Computed values

Q: What does DFT-r2SCAN give for Ce$_{2}$N$_{7}$P$_{3}$ (space group C2/c, No. 15)?
A: The electron band mass is 19.00 m_e.